Simulation summary

crystal	space group	case	theory	remark	result	expt.
NbW2MoS8	P3m1	neutral S vacancy (site 7 of 8), 36-atom cell, from the pure elements	MACE-MPA-0 (machine-learned potential)	doubtful: it includes the strain energy of another functional's geometry	formation energy E_f 2.37 eV	-
ordered Mg₀.₅Zn₀.₅S₀.₇₅Se₀.₂₅	P3m1	(11-20) surface plane, film thickness 7.9 Å	PBEsol	-	E_vac − E_VBM 6.01 eV	-
MoTiTe₄	C2/m	2D form, number of layers: 1	r2SCAN	-	workfunction 5.18 eV	-
rutile SnO2	P42/mnm	(100) surface, 9.7 Å film	HSE06	-	conduction band minimum below the vacuum level 6.33 eV	SnO2 (P42/mnm): electron affinity 4.8 eV
ordered Sr₀.₆Ca₀.₄O	C2/m	(010) surface plane, film thickness 5.2 Å	PBE	doubtful: it includes the strain energy of another functional's geometry	surface energy γ 1.56 J/m2	-
ordered W₀.₅Mo₀.₅N	P3m1	antimony substitutional on tungsten (site 2 of 2), sublattice concentration 1/8	PBE	-	density of states within about 0.4 eV of the Fermi energy 0.468 states/eV per atom	-
Sc₂BiSbSe₂Te₄	-	2D form	LDA	-	E_vac − E_VBM 5.56 eV	-
ordered Mg₀.₂₅Cd₀.₂₅Zn₀.₅S	R3m	-	MACE-MPA-0 (machine-learned potential)	-	single-crystal elastic constant C44 18.63 GPa	-